Computed values

r2SCAN+rVV10 run on 4H-SiC(0001) with a monolayer of H (one on each outermost Si atom), etch step (*C)SiH3 + H(g) → *C• + SiH4(g) (H• breaking the last Si-C back bond, from the Si side; once the site has reacted with 2 H2), periodic slab with a lateral area of 0.98 nm² (remark: not checked against measurements; on the hexagonally stacked one of this polytype's two terraces) finished: adsorption energy before reaction (negative if bound) = -0.07 eV